Computed values

| compound | symmetry | functional | maximum e<sub>33</sub> over all directions [C/m²] | magnitude of the hydrostatic piezoelectric coefficient d<sub>h</sub> [pC/N] | highest thickness coupling coefficient k_t² [%] | maximum squared thickness-shear coupling factor [%] | maximum effective transverse piezoelectric coefficient e<sub>31</sub>,f [C/m²] |
|---|---|---|---|---|---|---|---|
| monoclinic Ag<sub>3</sub>F<sub>7</sub>Sn | Cm | r2SCAN | 0.32 | 4.8 | 2.0 | 6.4 | 0.56 |